Simulation summary

PBE+D3(BJ) predicts that Bi₅SbSe₄Te₅ (Cm) (biaxially strained by -2.4% in the (001) plane) has a hole eff. mass (directional harmonic avg.) of 0.218 m_0, a strain energy E_s of 8.281 meV per atom and a half-trace of the in-plane stress tensor (compression negative) of -1.820 GPa.